DFT results

compound & case & functional & remark & result \\
\hline
P21/c monoclinic HfO$_{2}$ in which Se occupies 3.12% of the anion sites & stress-free, Hf32O62Se2 cell & DFT-HSE06 & not checked against measurements & calculated band gap (counting any defect levels) 4.0 eV \\
antipolar orthorhombic (Pbca) HfO2 with Ti on 6.25% of the cation sites & clamped to the polar phase's (001) plane at +2% biaxial strain, in its own lowest orientation, one quasi-random Hf30Ti2O64 cell & HSE06 on r2SCAN+rVV10 geometries & not checked against measurements & calculated band gap (counting any defect levels) 4.6 eV \\
polar Pca2₁ ZrO$_{2}$ with cation-site fractions of 6.25% Sc and 3.12% Mo & stress-free, one quasi-random Zr29Sc2MoO64 cell, uniform polarization reversal with oxygen crossing the cation planes, through Pbcm & HSE06 on r2SCAN+rVV10 geometries & - & calculated band gap (at the transition state) 3.2 eV \\
C-doped tetragonal (P42/nmc) HfO$_{2}$ with C on 3.12% of anion sites and charge-compensating O vacancies on 3.12% of O sites & stress-free, Hf32C2O60 cell & DFT-HSE06 & not checked against measurements; the tetragonal cell is distorted, and is tetragonal only on average & calculated band gap (counting any defect levels) 3.7 eV \\
C-doped tetragonal (P42/nmc) Hf$_{0.5}$Zr$_{0.5}$O$_{2}$ with C on 1.56% of anion sites and charge-compensating O vacancies on 1.56% of O sites & stress-free, one quasi-random Hf16Zr16CO62 cell & DFT-HSE06 & not checked against measurements; the tetragonal cell is distorted, and is tetragonal only on average & calculated band gap (counting any defect levels) 4.1 eV \\
180° (11$\bar{2}$0) domain wall in the R3c phase of LiNbO$_{3}$ & the Y wall, at -3% biaxial strain across the polar axis & HSE06 on r2SCAN+rVV10 geometries & not checked against measurements & calculated band gap (of a single domain, on the supercell's k-mesh) 5.0 eV; calculated band gap (with the walls, on the supercell's k-mesh) 4.5 eV; valence band edge relative to a single domain's 0.09 eV; conduction band edge relative to a single domain's -0.39 eV \\
rock salt Al0.67Sc0.33N with Zn on 8.33% of the cation sites and Hf on 8.33% of the cation sites & stress-free, one quasi-random Al24Sc16Hf4Zn4N48 cell & HSE06 on r2SCAN+rVV10 geometries & this method missed its lab check & calculated band gap (counting any defect levels) 1.6 eV \\
antipolar o-Hf$_{0.25}$Zr$_{0.75}$O$_{2}$ (Pbca) with 6.25% Sc cation substitution compensated by 1.56% vacancies on the O sublattice & stress-free, one quasi-random Zr23Hf7Sc2O63 cell & r2SCAN+rVV10 & not checked against measurements & calculated band gap (counting any defect levels) 3.9 eV \\
wurtzite-type GaN with chromium substituted on 25% of the cation sites & stress-free, one quasi-random Ga36Cr12N48 cell & HSE06 on r2SCAN+rVV10 geometries & this method missed its lab check; a structure has almost no gap, so the k-mesh may be too coarse & calculated band gap (counting any defect levels) 1.0 eV \\
selenium-substituted ZnO in the layered hexagonal structure held planar, with 4.17% of anion sites occupied by Se & stress-free, Zn48O46Se2 cell & HSE06 on r2SCAN+rVV10 geometries & this method missed its lab check & calculated band gap (counting any defect levels) 2.2 eV \\
antipolar orthorhombic (Pbca) Hf0.5Zr0.5O2 with Y on 6.25% of the cation sites and Ta on 6.25% of the cation sites & clamped to the polar phase's (001) plane at -2% biaxial strain, in its own lowest orientation, one quasi-random Hf14Zr14Y2Ta2O64 cell & HSE06 on r2SCAN+rVV10 geometries & not checked against measurements & calculated band gap (counting any defect levels) 5.3 eV \\
vacancy-compensated Na-doped Pca2₁ HfO$_{2}$, Na on 6.25% of cation sites and vacancies on 4.69% of O sites & stress-free, one quasi-random Hf30Na2O61 cell & HSE06 on r2SCAN+rVV10 geometries & not checked against measurements & calculated band gap (counting any defect levels) 5.6 eV \\